DFT results

ZrGeTe₄(110) surface [#36], t_film = 3.9 Å by PET-MAD-S 1.6+D3(BJ) (machine-learned potential) => surface energy σ 0.51 J m-2
monoclinic sodium hydroxide(010) surface, t_film = 8.4 Å by r²SCAN+D4 (remark: doubtful: it includes the strain energy of another functional's geometry) => surface energy σ 0.57 J m-2
fcc ruthenium(110) surface, t_film = 5.3 Å by PBE (remark: doubtful: it includes the strain energy of another functional's geometry) => surface energy σ 2.82 J m-2
HfMoN₂(11-20) surface [#187], t_film = 3.6 Å by SevenNet-0 (machine-learned potential) (remark: doubtful) => surface energy σ 1.02 J m-2